According to r2SCAN, YPd in Pm-3m has a CIELAB lightness of 76, an a* value of 5, a b* value of 17 and a CIELAB chroma of 18.
At the r2SCAN level, NbPtSi in P$\bar{6}$2m, hexagonal shows a CIELAB lightness of 76, an a* value of -1, a b* value of 5 and a CIELAB chroma of 5.
At the r2SCAN level, Ti2PtGe2 in C2/m shows a CIELAB lightness of 77, an a* value of 1, a b* value of 3 and a CIELAB chroma of 3.
At the r2SCAN level, Zr$_{6}$CN$_{5}$ in C2/m, monoclinic shows a CIELAB lightness of 94, an a* value of -12, a b* value of 42 and a CIELAB chroma of 44.